DFT results

Formula; Symmetry; Method; Result
InGeSb; Cm; DFT-LDA; "density of electronic states g(E) within roughly 0.2 eV on either side of the Fermi level 0.526 states/eV per atom; average vF 10.43 10⁵ m/s"
TiIr2Al; Fm-3m; DFT (PBEsol); minimum optical phonon frequency ω_min at the Γ point (imaginary modes negative) 61.16 cm^-1